* Al(N(CH3)2)3 adsorbed on Al/Cu-terminated θ-CuAl2(101): detailed balance with unit sticking on rev-vdW-DF2 (remark: this method missed its lab check on binding energies) log10 of the desorption rate constant in s⁻¹ (200 °C) -5.8, log10 of the desorption rate constant in s⁻¹ (300 °C) -1.6, log10 of the desorption rate constant in s⁻¹ (400 °C) 1.4
* Al(CH$_3$CH(CH$_2$)CH$_3$)Br$_2$ adsorbed on the aluminum-terminated (110) face of D0₂₃-type ZrAl$_3$: detailed balance with unit sticking on optB88-vdW//rev-vdW-DF2 (remark: the same calculation in rev-vdW-DF2 missed its lab check on binding energies) log10 of the desorption rate constant in s⁻¹ (200 °C) -4.8, log10 of the desorption rate constant in s⁻¹ (300 °C) -0.9, log10 of the desorption rate constant in s⁻¹ (400 °C) 1.9
* AlH2(acac) adsorbed on Al/Cu-terminated η2-CuAl(001) (axes b < c < a), acac: acetylacetonate: detailed balance with unit sticking on r²SCAN+rVV10//rev-vdW-DF2 (remark: the same calculation in rev-vdW-DF2 missed its lab check on binding energies) log10 of the desorption rate constant in s⁻¹ (200 °C) -10.5, log10 of the desorption rate constant in s⁻¹ (300 °C) -5.2, log10 of the desorption rate constant in s⁻¹ (400 °C) -1.5
* C$_2$H$_4$ adsorbed on the (10$\bar{1}$1) facet of Ni$_2$Al$_3$ with Al as the terminating layer: detailed balance with unit sticking on RPBE//rev-vdW-DF2 (remark: the same calculation in rev-vdW-DF2 missed its lab check on binding energies) log10 of the desorption rate constant in s⁻¹ (200 °C) 4.6, log10 of the desorption rate constant in s⁻¹ (300 °C) 6.7, log10 of the desorption rate constant in s⁻¹ (400 °C) 8.1
* Al(Me-amd)(CH$_3$)$_2$ surface species on Al/Ir-terminated IrAl(110), Me-amd: N,N'-dimethylacetamidinate: detailed balance with unit sticking on rev-vdW-DF2 (remark: this method missed its lab check on binding energies) log10 of the desorption rate constant in s⁻¹ (200 °C) 1.0
* SiBrI$_3$ on the Si-terminated C49-TiSi$_2$(021) surface (a < c < b): detailed balance with unit sticking on rev-vdW-DF2 (remark: this method missed its lab check on binding energies; some starts fell apart, so it may be short-lived) log10 of the desorption rate constant in s⁻¹ (200 °C) 11.6, log10 of the desorption rate constant in s⁻¹ (300 °C) 12.5, log10 of the desorption rate constant in s⁻¹ (400 °C) 13.2
* SiCl$_3$F on Si/Ti-terminated Ti$_5$Si$_3$(0001): detailed balance with unit sticking on RPBE//rev-vdW-DF2 (remark: the same calculation in rev-vdW-DF2 missed its lab check on binding energies; the program warned about an electronic state) log10 of the desorption rate constant in s⁻¹ (200 °C) 6.4, log10 of the desorption rate constant in s⁻¹ (300 °C) 8.1, log10 of the desorption rate constant in s⁻¹ (400 °C) 9.3
* Ni(EtCp)2 adsorbed on Al-terminated NiAl(100): detailed balance with unit sticking on optB88-vdW//rev-vdW-DF2 (remark: the same calculation in rev-vdW-DF2 missed its lab check on binding energies) log10 of the desorption rate constant in s⁻¹ (200 °C) -5.2, log10 of the desorption rate constant in s⁻¹ (300 °C) -0.8, log10 of the desorption rate constant in s⁻¹ (400 °C) 2.2
* NiI2 adsorbed on Ni/Si-terminated NiSi(010) (axes b < a < c): detailed balance with unit sticking on r²SCAN+rVV10//rev-vdW-DF2 (remark: the same calculation in rev-vdW-DF2 missed its lab check on binding energies) log10 of the desorption rate constant in s⁻¹ (200 °C) -27.8, log10 of the desorption rate constant in s⁻¹ (300 °C) -19.9, log10 of the desorption rate constant in s⁻¹ (400 °C) -14.4
* cyclo[C(CH$_3$)(SiCl$_3$)CHCHCHCH] on the Sc/Si-terminated ScSi(010) surface (c < a < b setting): detailed balance with unit sticking on optB88-vdW//rev-vdW-DF2 (remark: the same calculation in rev-vdW-DF2 missed its lab check on binding energies; some starts fell apart, so it may be short-lived) log10 of the desorption rate constant in s⁻¹ (200 °C) 1.4, log10 of the desorption rate constant in s⁻¹ (300 °C) 4.3, log10 of the desorption rate constant in s⁻¹ (400 °C) 6.4
* MeCpH adsorbed on Hf/N-terminated HfN(100), MeCpH: 1-methylcyclopentadiene: detailed balance with unit sticking on r²SCAN+rVV10//rev-vdW-DF2 (remark: the same calculation in rev-vdW-DF2 missed its lab check on binding energies) log10 of the desorption rate constant in s⁻¹ (200 °C) -4.9, log10 of the desorption rate constant in s⁻¹ (300 °C) -0.8, log10 of the desorption rate constant in s⁻¹ (400 °C) 2.0
* Mo(C$_6$H$_6$)$_2$* on Mo(111): detailed balance with unit sticking on optB88-vdW//rev-vdW-DF2 (remark: the same calculation in rev-vdW-DF2 missed its lab check on binding energies) log10 of the desorption rate constant in s⁻¹ (200 °C) 1.7